Simulation summary

Within r²SCAN+U, NiMnO₂F₂(100) surface (No. 13) (a half-occupied layer of F termination above a half-occupied layer of Ni, a half-occupied layer of F and O) is found to have a surface energy per unit area of 1.10 J/m2. Within r2SCAN meta-GGA, the (100) surface of Al8Ge (I4/mmm) (ending in half a plane of Al2Ge over 3 Al) is found to have a surface energy per unit area of 0.92 J/m2.